At the rev-vdW-DF2 level, the band of the twist of CH2 bonded to C and Si (mixed with the rock of CH3 bonded to C; the lower in wavenumber of 2 such; one mode per cell) at the reacting site after the step N-H* + Si(nPr)Cl3 → N-Si(nPr)Cl2* + HCl on β-Si3N4(0001) surface terminated with 6.0 NH2 and 6.0 NH per nm² (1.5 nm² cell) (remark: not checked against measurements; the product may have lower forms) shows an IR band intensity per simulation cell (electric field along the surface normal) of 22 km/mol.

At the HSE06 on r2SCAN geometries level, an In atom (bonded to 5 O; 3.78 Å from the defect) at an O vacancy holding one H (charge -1; as H on metal; the missing O was bonded to 1 In, 1 Ga and 1 Zn; nearest metals In at 1.5 Å, Ga at 1.6 Å, Ga at 2.6 Å, Ga at 3.5 Å and Ga at 3.6 Å) in InGaZnO4 with an amorphous structure (remark: such values missed their lab check, which had only other elements; a learned potential made the glass; the structure isn't a minimum in HSE06; metals trap two of the electrons, and in HSE06 such forms are almost never as stable as charge +1) shows a ¹¹⁵In nuclear quadrupole coupling constant (C_Q) of 263 MHz.